According to HSE06, the Sn-vacancy pair (Sn_Ga–V_Ga) in hexagonal gallium nitride (in its lowest form at each charge) (remark: not checked against measurements) has a ΔV_rel (q = -1, E_F = E_V) of 8.3 Å³, a relaxation volume (charge state -1, electron reservoir at the CBM) of 2.2 Å³, a ∂E^f/∂ε_biax, (001) plane, tensile ε > 0, q = -1, E_F = VBM of -167 meV/%, a strain derivative of the defect formation energy for uniaxial stress along [100] (tensile strain positive), charge state -1, E_F at the VBM, minimum over defect orientations of -74 meV/% and an upper limit over orientations of the formation energy vs. tensile strain slope, uniaxial stress along [100], charge -1, Fermi energy at the valence band edge of -45 meV/%.
According to r²SCAN, the complex formed by Si-site Be and Si-site vanadium in 4H-silicon carbide (in its lowest form at each charge) (remark: not checked against measurements) has a V_rel (q = 0) of 1.3 Å³, a biaxial strain coefficient of the formation energy, (001) plane, tensile strain positive, charge state q = 0 of -60 meV/%, a strain derivative of the defect formation energy for uniaxial stress along [100] (tensile strain positive), charge state 0, minimum over defect orientations of -42 meV/% and a maximum ∂E_form/∂ε over orientations, uniaxial tension along [100] with lateral relaxation, charge state 0 of -11 meV/%.